* SrCu2Sn2 (C2/m, #12): G0W0 from r2SCAN lifetime of electrons at 2 eV by G0W0 13.0 fs, inelastic mean free path of electrons at 2 eV by G0W0 7.7 nm, inelastic mean free path of electrons at 5 eV by G0W0 1.9 nm, lifetime of holes at 2 eV by G0W0 7.3 fs, inelastic mean free path of holes at 2 eV by G0W0 2.9 nm
* Ti3SiN (Cmcm, #63), start: r²SCAN: G0W0 from r2SCAN lifetime of electrons at 2 eV by G0W0 5.5 fs, inelastic mean free path of electrons at 2 eV by G0W0 1.2 nm, lifetime of holes at 2 eV by G0W0 5.5 fs, inelastic mean free path of holes at 2 eV by G0W0 1.4 nm, inelastic mean free path of electrons at 5 eV by G0W0 0.3 nm
* Pd4Si (Cmmm): G0W0 from r2SCAN lifetime of electrons at 2 eV by G0W0 10.1 fs, inelastic mean free path of electrons at 2 eV by G0W0 8.0 nm, inelastic mean free path of electrons at 5 eV by G0W0 2.37 nm, lifetime of holes at 2 eV by G0W0 4.3 fs, inelastic mean free path of holes at 2 eV by G0W0 1.1 nm
* CaAu4Al2 (I4/mmm): G0W0 from r2SCAN lifetime of electrons at 2 eV by G0W0 11.7 fs, inelastic mean free path of electrons at 2 eV by G0W0 9.0 nm, inelastic mean free path of electrons at 5 eV by G0W0 1.5 nm, lifetime of holes at 2 eV by G0W0 10.2 fs, inelastic mean free path of holes at 2 eV by G0W0 8.5 nm
* Ba4GaSn3 (Pmm2, #25): G0W0 from r2SCAN lifetime of electrons at 2 eV by G0W0 4.3 fs, inelastic mean free path of electrons at 2 eV by G0W0 2.0 nm, inelastic mean free path of electrons at 5 eV by G0W0 0.7 nm, lifetime of holes at 2 eV by G0W0 2.8 fs, inelastic mean free path of holes at 2 eV by G0W0 1.0 nm
* epsilon-Ag3Sn (Pmmn): G0W0 from r2SCAN lifetime of electrons at 2 eV by G0W0 16.2 fs, inelastic mean free path of electrons at 2 eV by G0W0 15.5 nm, inelastic mean free path of electrons at 5 eV by G0W0 3.5 nm, lifetime of holes at 2 eV by G0W0 13.7 fs, inelastic mean free path of holes at 2 eV by G0W0 12.3 nm